Simulation summary

Task: estimate the HISS result for HfLi2Au2Hg (space group Cm) (remark: doubtful: the cell and its end members may not have kept one structure).
Answer: alloy formation enthalpy from the C2/m parent compounds HfAu<sub>4</sub>Hg and HfLi<sub>4</sub>Hg -213.6 meV atom⁻¹